V-W-Mo compound V2WMo [No. 225] / OFR2 / electronic DOS in a window of about ±0.2 eV centered on the Fermi energy 0.786 states/eV per atom / mean carrier speed at the Fermi energy 5.807 10⁵ m/s
B2 RhAl [Pm-3m], +2% biaxial strain in the (111) plane / LDA / electronic DOS in a window of about ±0.2 eV centered on the Fermi energy 0.308 states/eV per atom / mean carrier speed at the Fermi energy 5.241 10⁵ m/s / energy difference ΔE with respect to the unstrained lattice 12.95 meV per atom / ⟨σ∥⟩ (tension positive) 7.938 GPa
TiCu5 [Cmmm] / HISS / electronic DOS in a window of about ±0.2 eV centered on the Fermi energy 0.381 states/eV per atom
V-Al compound V5Al [No. 65], at 5 GPa / HSE06 / electronic DOS in a window of about ±0.2 eV centered on the Fermi energy 0.565 states/eV per atom
La-Ni-Cu-Ga compound LaNiCuGa [No. 160] / r2SCAN+rVV10 / electronic DOS in a window of about ±0.2 eV centered on the Fermi energy 0.673 states/eV per atom / mean carrier speed at the Fermi energy 4.022 10⁵ m/s
Sc-Zr-Al compound ScZr2Al6 [No. 191], on the lattice of ScZr2Ga6 / HSE06 / electronic DOS in a window of about ±0.2 eV centered on the Fermi energy 0.323 states/eV per atom
Au-Sn compound Au5Sn [No. 155], +0.75% uniaxial strain along [0001] / HISS / electronic DOS in a window of about ±0.2 eV centered on the Fermi energy 0.195 states/eV per atom
Cu-Pb-Bi compound CuPbBi [No. 216], at 3 GPa / HSE06 / electronic DOS in a window of about ±0.2 eV centered on the Fermi energy 0.196 states/eV per atom / mean carrier speed at the Fermi energy 5.772 10⁵ m/s